Calculated properties

Q: What does PBEsol give for rhombohedral InGa2B2As5 (R3m)?
A: The calculated highest occupied to lowest unoccupied eigenvalue gap is 0.000 eV.

Q: What does PBE0@PBE give for the (100) t-hafnium(IV) oxide surface (film 7.1 angstroms in thickness) (remark: doubtful: the cells may differ in a second way, such as a distortion that only some of them made, so their differences needn't come from the stated change)?
A: The E_vac − E_VBM is 7.42 eV.

Q: What does PBEsol give for neutral antisite Pt on the Co sublattice in tetragonal ZrCoPt2 intermetallic (I4/mmm) (36-atom simulation cell, with respect to the elemental phases)?
A: The energy of formation is -0.87 eV.

Task: estimate the MACE-MPA-0 (machine-learned potential) result for MnFe2CoNi2 (P4/mmm) (remark: without LO-TO splitting).
Answer: highest phonon wavenumber at q = 0 (without LO–TO splitting) 221 1/cm

Task: estimate the r2SCAN result for the (100) surface plane of monoclinic Ca2Au2Al intermetallic (C2/c) (film 19.7 angstroms in thickness).
Answer: surface formation energy 0.68 J m⁻²

Task: estimate the r2SCAN result for neutral antisite Al on the Ga sublattice (site 2 of 2) in orthorhombic Ga3AlN2P2 (Amm2) (32-atom simulation cell, with respect to the elemental phases).
Answer: energy of formation -1.10 eV

Q: What does HSE06 give for a neutral As vacancy (site 1 of 2) in trigonal Ga3N2As (P3m1) (36-atom supercell)?
A: The density of states N(E) averaged over approximately EF ± 0.4 eV is 0.043 states/eV per atom.

Task: estimate the PBEsol result for trigonal gold indium bismuth antimonide (Au3In3BiSb2) (P3m1) (remark: doubtful).
Answer: density of states N(E) averaged over approximately EF ± 0.2 eV 0.437 states/eV per atom